Computed values

According to DFT-r2SCAN, Mg3BeN2O [P4/mmm] has an electron effective mass of 0.28 mₑ.
At the HSE06+D3(BJ) level, C10H10Cl4N2Pt [C2/m] shows a theoretical E_gap of 1.99 eV.
According to DFT-r2SCAN, Hg3Cd3SSe5 [P3m1] has a volume per atom of 28.7 Å^3/atom.
According to PET-MAD-S 1.6 (machine-learned potential), Ta4Rh [I4/m] ((001) plane strained biaxially by +3%) has an E(ε) − E(0) of 18.43 meV atom⁻¹ and an average in-plane stress (σxx + σyy)/2 (tensile > 0) of 5.701 GPa.